Computed values

crystal, method, remark, result
a-SiO1.53N0.31, r2SCAN with HSE06's shift, a learned potential made the glass, computed Tauc band gap 6.05 eV; index of refraction (n) for 633 nm light 1.552
a-Ge31Si19Te36S14 (at.%), r2SCAN with HSE06's shift, a learned potential made the glass, index of refraction (n) for 1550 nm light 3.717
a-(SiO2)0.729(CaO)0.229(Al2O3)0.042, r2SCAN with HSE06's shift, a learned potential made the glass, computed Tauc band gap 6.72 eV; index of refraction (n) for 633 nm light 1.551
amorphous Ge36Ga9Se55, r2SCAN with HSE06's shift, "a learned potential made the glass; this method failed a lab check: Tauc gap, between like materials", computed Tauc band gap 1.27 eV
a-Ge50Te27S23 (at.%), r2SCAN+rVV10, a learned potential made the glass, mass density ρm 4.812 g/cm^3; Young's modulus 33.8 GPa; average atomic coordination 2.99; average bond distance 2.543 Å; ΔE_form -0.0401 eV/atom
amorphous Si36Ga9As6Se49, r2SCAN, a learned potential made the glass, dielectric constant κ (static) 8.79
amorphous Zn59Ge21W20 oxide, r2SCAN with HSE06's shift, a learned potential made the glass, computed Tauc band gap 3.91 eV; index of refraction (n) for 633 nm light 1.940
a-(SiO2)0.538(MgO)0.387(Al2O3)0.075, r2SCAN+rVV10, a learned potential made the glass, mass density ρm 2.691 g/cm^3; Young's modulus 94.7 GPa; ⟨CN_cation⟩ 4.33; average bond distance 1.809 Å; ΔE_form -3.01 eV/atom
a-Ga14Ge32S54 (at.%), r2SCAN+D3, a learned potential made the glass, energy of formation per atom -0.370 eV/atom
a-Ge11.5As24Sb13Se51.5 (at.%), a learned potential, -, ρ_mass 4.531 g/cm^3; number density n 32.94 atoms/nm³; average coordination number Z 2.652
amorphous C65Si25N10 at 3.108 g/cm³, r2SCAN+rVV10, a learned potential made the glass, Young's modulus 367 GPa; average atomic coordination 3.69; average bond distance 1.696 Å; ΔE_form 0.304 eV/atom; hydrostatic pressure P 11 GPa
a-Ga8Ge20Te56Se16 (at.%), r2SCAN+rVV10, a learned potential made the glass, mass density ρm 5.189 g/cm^3; Young's modulus 20.1 GPa; average atomic coordination 2.67; average bond distance 2.615 Å; ΔE_form -0.0705 eV/atom